Calculated properties

compound; space group; system; method; one-dimensional root-mean-square displacement of molybdenum at 298 K from r2SCAN [angstrom]
MoBe4C3; P63/mmc; element: Mo; r2SCAN, harmonic; 0.039